Ge2Sn3 (space group R3m), +3% biaxial strain in the (0001) plane by DFT-HSE06 -> volume 31 Å³ per atom
YAgGa2Al (space group F222, orthorhombic) by DFT-r2SCAN -> lattice constant a 5.844 Å, lattice constant b 5.848 Å, lattice constant c 11.08 Å, density 6.372 g/cm³, mean distance to the nearest neighbour 2.629 Å, mean distance from Ag to its 8 nearest neighbours 2.760 Å
RhNiAl2 (space group Pmma, orthorhombic) by SevenNet-l3i5 (machine-learned potential) -> bulk modulus 185 GPa
La2PbSnO6 (space group R-3) by DFT (LDA) -> elastic constant C13 48.50 GPa, elastic constant C33 120.0 GPa, elastic constant C44 33.79 GPa, Poisson's ratio (Hill average) 0.319, longitudinal speed of sound in a polycrystal 4.554 km/s, transverse speed of sound in a polycrystal 2.348 km/s